Calculations on Ge(TeO3)2 (No. 14) with r2SCAN meta-GGA yield a G-modulus of 25.4 GPa, a Young's modulus E of 62.4 GPa, a lateral contraction ratio ν of 0.23, a mass density of 5.10 g/cm³, a hydrostatic bulk modulus of 35.5 GPa and a universal elastic anisotropy (AU) of 2.7.

With r²SCAN+U, we obtain for Al19CrO30 (No. 1) a G-modulus of 162 GPa, a Young's modulus E of 401 GPa, a lateral contraction ratio ν of 0.24, a mass density of 4.05 g/cm³, a hydrostatic bulk modulus of 255 GPa and a universal elastic anisotropy (AU) of 0.12.

Calculations on La3Cu2Al7 (R-3m) with r2SCAN meta-GGA yield a G-modulus of 55.0 GPa, a Young's modulus E of 135 GPa, a lateral contraction ratio ν of 0.22, a mass density of 5.07 g/cm³, a hydrostatic bulk modulus of 81.1 GPa and a universal elastic anisotropy (AU) of 0.23.

Calculations on Ti8Nb2Rh (No. 12) with r2SCAN meta-GGA yield a G-modulus of 43.3 GPa, a Young's modulus E of 117 GPa, a lateral contraction ratio ν of 0.35, a mass density of 6.01 g/cm³, a hydrostatic bulk modulus of 129 GPa and a universal elastic anisotropy (AU) of 0.27.

Calculations on Ti2Nb2C3 (No. 12) with r2SCAN meta-GGA yield a G-modulus of 135 GPa, a Young's modulus E of 336 GPa, a lateral contraction ratio ν of 0.25, a mass density of 6.25 g/cm³, a hydrostatic bulk modulus of 218 GPa and a universal elastic anisotropy (AU) of 0.17.

With r2SCAN meta-GGA, we obtain for HfNi4Cu (No. 216) a G-modulus of 94.2 GPa, a Young's modulus E of 245 GPa, a lateral contraction ratio ν of 0.30, a mass density of 10.8 g/cm³, a hydrostatic bulk modulus of 202 GPa and a universal elastic anisotropy (AU) of 0.07.

Calculations on Rb2NiAuO4 (Cm) with r²SCAN+U yield a G-modulus of 15.0 GPa, a Young's modulus E of 39.4 GPa, a lateral contraction ratio ν of 0.31, a mass density of 4.93 g/cm³, a hydrostatic bulk modulus of 23.3 GPa and a universal elastic anisotropy (AU) of 6.8.

Calculations on Hf3TiN (No. 221) with r2SCAN meta-GGA yield a G-modulus of 91.9 GPa, a Young's modulus E of 230 GPa, a lateral contraction ratio ν of 0.25, a mass density of 11.3 g/cm³, a hydrostatic bulk modulus of 155 GPa and a universal elastic anisotropy (AU) of 0.08.

With r2SCAN meta-GGA, we obtain for Fr2KBiF6 (No. 225) a G-modulus of 15.5 GPa, a Young's modulus E of 40.1 GPa, a lateral contraction ratio ν of 0.29, a mass density of 5.97 g/cm³, a hydrostatic bulk modulus of 32.3 GPa and a universal elastic anisotropy (AU) of 1.0.

With r2SCAN meta-GGA, we obtain for GaAl3N4 (No. 31) a G-modulus of 128 GPa, a Young's modulus E of 318 GPa, a lateral contraction ratio ν of 0.24, a mass density of 4.03 g/cm³, a hydrostatic bulk modulus of 207 GPa and a universal elastic anisotropy (AU) of 0.06.

With r2SCAN meta-GGA, we obtain for ScTi2Al4 (I4/mmm) a G-modulus of 71.5 GPa, a Young's modulus E of 175 GPa, a lateral contraction ratio ν of 0.22, a mass density of 3.37 g/cm³, a hydrostatic bulk modulus of 104 GPa and a universal elastic anisotropy (AU) of 0.48.

Calculations on Sr2HoRuO6 (P21/c) with r2SCAN meta-GGA yield a G-modulus of 74.9 GPa, a Young's modulus E of 193 GPa, a lateral contraction ratio ν of 0.29, a mass density of 6.57 g/cm³, a hydrostatic bulk modulus of 154 GPa and a universal elastic anisotropy (AU) of 0.30.

With r²SCAN+rVV10, we obtain for VO2F (Pnma) a G-modulus of 31.0 GPa, a Young's modulus E of 73.0 GPa, a lateral contraction ratio ν of 0.18, a mass density of 3.60 g/cm³, a hydrostatic bulk modulus of 27.5 GPa and a universal elastic anisotropy (AU) of 2.3.

Calculations on YTi6Sn4 (No. 166) with r2SCAN meta-GGA yield a G-modulus of 54.5 GPa, a Young's modulus E of 139 GPa, a lateral contraction ratio ν of 0.27, a mass density of 6.34 g/cm³, a hydrostatic bulk modulus of 100 GPa and a universal elastic anisotropy (AU) of 0.74.

With r2SCAN meta-GGA, we obtain for TiSiSb (No. 129) a G-modulus of 97.6 GPa, a Young's modulus E of 229 GPa, a lateral contraction ratio ν of 0.17, a mass density of 6.10 g/cm³, a hydrostatic bulk modulus of 117 GPa and a universal elastic anisotropy (AU) of 0.15.

Calculations on BaAgIn2 (No. 63) with r2SCAN meta-GGA yield a G-modulus of 15.6 GPa, a Young's modulus E of 41.3 GPa, a lateral contraction ratio ν of 0.32, a mass density of 6.71 g/cm³, a hydrostatic bulk modulus of 38.1 GPa and a universal elastic anisotropy (AU) of 1.1.